1. gas-phase reaction between Ga(C$_{2}$H$_{5}$)$_{3}$ and CF$_{3}$ yielding Ga(C$_{2}$H$_{4}$)(C$_{2}$H$_{5}$)$_{2}$ and CHF$_{3}$ by abstraction: transition-state theory with Eckart tunneling on r2SCAN-D4//ωB97X-D3(BJ) log10 of the rate constant in cm³ molecule⁻¹ s⁻¹ (100 °C, high-pressure limit) -15.2, log10 of the rate constant in cm³ molecule⁻¹ s⁻¹ (200 °C, high-pressure limit) -15.1, log10 of the rate constant in cm³ molecule⁻¹ s⁻¹ (300 °C, high-pressure limit) -15.0, log10 of the rate constant in cm³ molecule⁻¹ s⁻¹ (400 °C, high-pressure limit) -14.8
2. gas-phase protolysis Mo(CH2CHCH2)Cp(CO)2 + H2O2 → Mo(OOH)Cp(CO)2 + CH3CHCH2: transition-state theory with Eckart tunneling on PW6B95-D3(BJ)//ωB97X-D3(BJ) (remark: the same calculation in ωB97M-V missed its lab check on rates; part of the path wasn't followed, so the barrier may be higher) log10 of the rate constant in cm³ molecule⁻¹ s⁻¹ (100 °C, high-pressure limit) -27.3, log10 of the rate constant in cm³ molecule⁻¹ s⁻¹ (200 °C, high-pressure limit) -24.6, log10 of the rate constant in cm³ molecule⁻¹ s⁻¹ (300 °C, high-pressure limit) -22.8, log10 of the rate constant in cm³ molecule⁻¹ s⁻¹ (400 °C, high-pressure limit) -21.4
3. the gas-phase protolysis W(CH3)6 + HI → W(CH3)5I + CH4: transition-state theory with Eckart tunneling on PBE0-D3(BJ)//ωB97X-D3(BJ) (remark: the same calculation in ωB97M-V missed its lab check on rates) log10 of the rate constant in cm³ molecule⁻¹ s⁻¹ (100 °C, high-pressure limit) -19.6, log10 of the rate constant in cm³ molecule⁻¹ s⁻¹ (200 °C, high-pressure limit) -18.5, log10 of the rate constant in cm³ molecule⁻¹ s⁻¹ (300 °C, high-pressure limit) -17.7, log10 of the rate constant in cm³ molecule⁻¹ s⁻¹ (400 °C, high-pressure limit) -17.2
4. the gas-phase protolysis NiCp(NO) + HCl → NiCl(NO) + CpH: transition-state theory with Eckart tunneling on ωB97M-V//ωB97X-D3(BJ) (remark: this method missed its lab check on rates; spin-contaminated; part of the path wasn't followed, so the barrier may be higher; a lower saddle may exist) log10 of the rate constant in cm³ molecule⁻¹ s⁻¹ (100 °C, high-pressure limit) -22.8, log10 of the rate constant in cm³ molecule⁻¹ s⁻¹ (200 °C, high-pressure limit) -20.4, log10 of the rate constant in cm³ molecule⁻¹ s⁻¹ (300 °C, high-pressure limit) -18.8, log10 of the rate constant in cm³ molecule⁻¹ s⁻¹ (400 °C, high-pressure limit) -17.7
5. gas-phase abstraction Si(CH3)3(N(CH3)2) + CF3 → Si(CH2)(CH3)2(N(CH3)2) + CHF3: transition-state theory with Eckart tunneling on PW6B95-D3(BJ)//ωB97X-D3(BJ) log10 of the rate constant in cm³ molecule⁻¹ s⁻¹ (100 °C, high-pressure limit) -17.4, log10 of the rate constant in cm³ molecule⁻¹ s⁻¹ (200 °C, high-pressure limit) -16.9, log10 of the rate constant in cm³ molecule⁻¹ s⁻¹ (300 °C, high-pressure limit) -16.5, log10 of the rate constant in cm³ molecule⁻¹ s⁻¹ (400 °C, high-pressure limit) -16.2
6. gas-phase reaction SnCl$_{4}$ + H$_{2}$O$_{2}$ → Sn(OOH)Cl$_{3}$ + HCl: transition-state theory with Eckart tunneling on CCSD(T)//ωB97X-D3(BJ) (remark: the same calculation in ωB97M-V missed its lab check on rates; its basis overbinds saddles with such heavy atoms, so the barrier is probably too low) log10 of the rate constant in cm³ molecule⁻¹ s⁻¹ (100 °C, high-pressure limit) -23.3, log10 of the rate constant in cm³ molecule⁻¹ s⁻¹ (200 °C, high-pressure limit) -21.2, log10 of the rate constant in cm³ molecule⁻¹ s⁻¹ (300 °C, high-pressure limit) -19.8, log10 of the rate constant in cm³ molecule⁻¹ s⁻¹ (400 °C, high-pressure limit) -18.8
7. gas-phase oxidative addition NbCp(CO)3 + CH3CH2I → Nb(C2H5)CpI(CO)3: transition-state theory with Eckart tunneling on PBE0-D3(BJ)//ωB97X-D3(BJ) (remark: the same calculation in ωB97M-V missed its lab check on rates; may be far slower at low pressure; backside and radical paths weren't searched) log10 of the rate constant in cm³ molecule⁻¹ s⁻¹ (100 °C, high-pressure limit) -17.2, log10 of the rate constant in cm³ molecule⁻¹ s⁻¹ (200 °C, high-pressure limit) -16.9, log10 of the rate constant in cm³ molecule⁻¹ s⁻¹ (300 °C, high-pressure limit) -16.6, log10 of the rate constant in cm³ molecule⁻¹ s⁻¹ (400 °C, high-pressure limit) -16.4
8. the gas-phase ligand exchange SiBr4 + In(CH3)3 → SiBr3CH3 + In(CH3)2Br: transition-state theory with Eckart tunneling on r2SCAN-D4//ωB97X-D3(BJ) (remark: not checked against measurements) log10 of the rate constant in cm³ molecule⁻¹ s⁻¹ (100 °C, high-pressure limit) -29.1, log10 of the rate constant in cm³ molecule⁻¹ s⁻¹ (200 °C, high-pressure limit) -26.2, log10 of the rate constant in cm³ molecule⁻¹ s⁻¹ (300 °C, high-pressure limit) -24.4, log10 of the rate constant in cm³ molecule⁻¹ s⁻¹ (400 °C, high-pressure limit) -23.0
9. the gas-phase ligand exchange Ir(CH2CHCHCH2)Cp + Al(CH3)3 → Ir(CH2CHCHCH2)(CH3) + Al(CH3)2Cp: transition-state theory with Eckart tunneling on r2SCAN-D4//ωB97X-D3(BJ) (remark: not checked against measurements; in ωB97M-V at 300 °C it's limited by the products' separation, so only an upper bound) log10 of the rate constant in cm³ molecule⁻¹ s⁻¹ (100 °C, high-pressure limit) -31.0, log10 of the rate constant in cm³ molecule⁻¹ s⁻¹ (200 °C, high-pressure limit) -26.2, log10 of the rate constant in cm³ molecule⁻¹ s⁻¹ (300 °C, high-pressure limit) -23.1, log10 of the rate constant in cm³ molecule⁻¹ s⁻¹ (400 °C, high-pressure limit) -21.5
10. gas-phase ligand exchange between SiCl$_{2}$(CH$_{3}$)$_{2}$ and Al(CH$_{3}$)$_{3}$ to form SiCl(CH$_{3}$)$_{3}$ and Al(CH$_{3}$)$_{2}$Cl: transition-state theory with Eckart tunneling on PBE0-D3(BJ)//ωB97X-D3(BJ) (remark: not checked against measurements) log10 of the rate constant in cm³ molecule⁻¹ s⁻¹ (100 °C, high-pressure limit) -27.4, log10 of the rate constant in cm³ molecule⁻¹ s⁻¹ (200 °C, high-pressure limit) -24.9, log10 of the rate constant in cm³ molecule⁻¹ s⁻¹ (300 °C, high-pressure limit) -23.2, log10 of the rate constant in cm³ molecule⁻¹ s⁻¹ (400 °C, high-pressure limit) -22.0
11. gas-phase reaction Ru(dmpd)2 + Si(OH)(NH2)3 → Ru(OSi(NH2)3)(dmpd) + Hdmpd, second reactant: a molecular model of a silanol on nitride; surface modeled: silicon nitride; Hdmpd: 2,4-dimethyl-1,3-pentadiene, dmpd: 2,4-dimethylpentadienyl: transition-state theory with Eckart tunneling on PW6B95-D3(BJ)//ωB97X-D3(BJ) (remark: not checked against measurements) log10 of the rate constant in cm³ molecule⁻¹ s⁻¹ (100 °C, high-pressure limit) -25.2, log10 of the rate constant in cm³ molecule⁻¹ s⁻¹ (200 °C, high-pressure limit) -23.3, log10 of the rate constant in cm³ molecule⁻¹ s⁻¹ (300 °C, high-pressure limit) -22.1, log10 of the rate constant in cm³ molecule⁻¹ s⁻¹ (400 °C, high-pressure limit) -21.2
12. gas-phase ligand exchange between SiHI$_{2}$CH$_{3}$ and Al(CH$_{3}$)$_{3}$ to form SiI$_{2}$(CH$_{3}$)$_{2}$ and AlH(CH$_{3}$)$_{2}$: transition-state theory with Eckart tunneling on PW6B95-D3(BJ)//ωB97X-D3(BJ) (remark: not checked against measurements) log10 of the rate constant in cm³ molecule⁻¹ s⁻¹ (100 °C, high-pressure limit) -26.1, log10 of the rate constant in cm³ molecule⁻¹ s⁻¹ (200 °C, high-pressure limit) -24.0, log10 of the rate constant in cm³ molecule⁻¹ s⁻¹ (300 °C, high-pressure limit) -22.5, log10 of the rate constant in cm³ molecule⁻¹ s⁻¹ (400 °C, high-pressure limit) -21.5
13. gas-phase oxidative addition NbHCp2 + CH3OH → NbH2(CH3O)Cp2: transition-state theory with Eckart tunneling on PW6B95-D3(BJ)//ωB97X-D3(BJ) (remark: the same calculation in ωB97M-V missed its lab check on rates; needs a change of spin, so may be far slower; may be far slower at low pressure) log10 of the rate constant in cm³ molecule⁻¹ s⁻¹ (100 °C, singlet path, high-pressure limit) -17.4, log10 of the rate constant in cm³ molecule⁻¹ s⁻¹ (200 °C, singlet path, high-pressure limit) -17.0, log10 of the rate constant in cm³ molecule⁻¹ s⁻¹ (300 °C, singlet path, high-pressure limit) -16.7, log10 of the rate constant in cm³ molecule⁻¹ s⁻¹ (400 °C, singlet path, high-pressure limit) -16.5
14. gas-phase reaction MoOCl4 + Si(CH3)(OSiH3)3 → Mo(OSi(OSiH3)3)(CH3)Cl4, second reactant: a molecular model of a methyl; surface modeled: a low-k organosilicate: transition-state theory with Eckart tunneling on PW6B95-D3(BJ)//ωB97X-D3(BJ) (ωB97X-V for some structures) (remark: not checked against measurements; a lower saddle may exist) log10 of the rate constant in cm³ molecule⁻¹ s⁻¹ (100 °C, high-pressure limit) -43.5, log10 of the rate constant in cm³ molecule⁻¹ s⁻¹ (200 °C, high-pressure limit) -37.8, log10 of the rate constant in cm³ molecule⁻¹ s⁻¹ (300 °C, high-pressure limit) -34.0, log10 of the rate constant in cm³ molecule⁻¹ s⁻¹ (400 °C, high-pressure limit) -31.3
15. gas-phase reaction BH$_{2}$Br + H$_{2}$ → BH$_{3}$ + HBr: transition-state theory with Eckart tunneling on CCSD(T)//ωB97X-D3(BJ) (remark: the same calculation in ωB97M-V missed its lab check on rates; its basis overbinds saddles with such heavy atoms, so the barrier is probably too low) log10 of the rate constant in cm³ molecule⁻¹ s⁻¹ (100 °C, high-pressure limit) -26.0, log10 of the rate constant in cm³ molecule⁻¹ s⁻¹ (200 °C, high-pressure limit) -23.0, log10 of the rate constant in cm³ molecule⁻¹ s⁻¹ (300 °C, high-pressure limit) -21.0, log10 of the rate constant in cm³ molecule⁻¹ s⁻¹ (400 °C, high-pressure limit) -19.6
16. gas-phase reaction YCl$_{3}$ + HCOOH → Y(HCOO)Cl$_{2}$ + HCl: transition-state theory with Eckart tunneling on ωB97M-V//ωB97X-D3(BJ) (remark: this method missed its lab check on rates; in ωB97M-V at 300 °C it's limited by collisions, so only an upper bound; overstated, as the saddle lies below the reactants) log10 of the rate constant in cm³ molecule⁻¹ s⁻¹ (100 °C, high-pressure limit) -9.4, log10 of the rate constant in cm³ molecule⁻¹ s⁻¹ (200 °C, high-pressure limit) -9.4, log10 of the rate constant in cm³ molecule⁻¹ s⁻¹ (300 °C, high-pressure limit) -9.4, log10 of the rate constant in cm³ molecule⁻¹ s⁻¹ (400 °C, high-pressure limit) -9.4